Computed values

KScS$_2$ (C2), lattice parameters set to KAlS$_2$ values by GGA-PBEsol → mean electron effective mass 1.95 m_e
BaLa$_2$Nb$_2$O$_9$ (I4/mmm) by r²SCAN → mean electron effective mass 0.46 m_e